DFT results

## β-Si3N4(0001) with 6.0 NH2 and 6.0 NH per nm², O atom (in C9H21O3Ti; bonded to C and Ti; one of 3 alike) of the adsorbed product of the step N-H* + Ti(OiPr)4 → N-Ti(OiPr)3* + iPrOH, coverage 0.67 per nm²
PBEsol ΔSCF on r²SCAN+rVV10 geometries results
remark: not checked against measurements; the product may have lower forms
oxygen 1s core-level binding-energy shift relative to O bonded to C and Ti in gaseous Ti(OiPr)4: -0.92 eV